At the DFT-r2SCAN level, Al replacing Ti at the (131) twin boundary in C54-phase TiSi2 (1 solute atom per 0.73 nm², axes chosen with a < b < c) (remark: not checked against measurements) shows an E_seg,min (from a substitutional site in bulk TiSi2, negative if bound) of -0.56 eV. According to RPBE, Si substituting for Ti at the coincidence interface of C54 TiSi2(001) with Ti-terminated TiN(111) (interfacial area of 1.38 nm² per antisite, 7:19 surface-cell matching, rotated 4.2°, strains of -3.1% and -3.6% applied to TiN, a the shortest and c the longest lattice axis) (remark: not checked against measurements; an idealized interface, with no sites tried inside the TiN; the host has moments that may be an artifact; the interface was relaxed in a higher electronic state) has an E_seg,min (from a substitutional site in bulk TiSi2, negative if bound) of -3.09 eV. According to DFT-PBEsol, Cl substituting for Ti at the coincidence interface of C54 TiSi2(001) with Si-terminated 3C-SiC(111) (one solute atom per 0.59 nm², matched at 3:7 surface cells, rotated by 10.7°, SiC strained by 1.6% and 1%, with a the shortest axis and c the longest) (remark: not checked against measurements; an idealized interface, with no sites tried inside the SiC; the two sides sheared, so it depends on the coverage; the solute relaxes over 1 Å off that site) has an E_seg,min (from a substitutional site in bulk TiSi2, negative if bound) of -2.98 eV. At the RPBE level, Ti on an interfacial Si site (coherent interface, C54 TiSi2(001) / O-terminated α-quartz SiO2(0001)) (interfacial area of 0.59 nm² per antisite, 1:1 surface-cell matching, rotated 0.1°, strains of -2.9% and -3.4% applied to SiO2, a the shortest and c the longest lattice axis) (remark: not checked against measurements; an idealized interface, with no sites tried inside the SiO2; the antisite atom relaxes over 1 Å off that site) shows an E_seg,min (from a substitutional site in bulk TiSi2, negative if bound) of -2.11 eV. At the DFT-r2SCAN level, Si substituting for Ti at the coincidence interface of C54 TiSi2(001) with Ta-terminated WC-type TaN(0001) (interfacial area of 1.38 nm² per antisite, 7:19 surface-cell matching, rotated 4.2°, strains of -1.2% and -1.8% applied to TaN, a the shortest and c the longest lattice axis) (remark: not checked against measurements; an idealized interface, with no sites tried inside the TaN; the host has moments that may be an artifact) shows an E_seg,min (from a substitutional site in bulk TiSi2, negative if bound) of -3.43 eV.